First-principles data

With HSE06 + SOC, we obtain for P for Si in plane 3 (site 1, with 4 Si as neighbours) at a contact of amorphous Ti0.33Si0.67 on Si, sample 3 a segregation energy relative to the bulk of -0.64 eV and a change in electron Schottky barrier height of -0.790 eV.

With BEEF-vdW (VASP), we obtain for O2 on a monolayer of Rh on Ir(111), with oxygen at 3/4 ML a barrier to O2 dissociation of 1.15 eV, an O2 dissociative adsorption energy E_ads of -1.00 eV and a φ of the starting surface before O2 is added of 6.90 eV.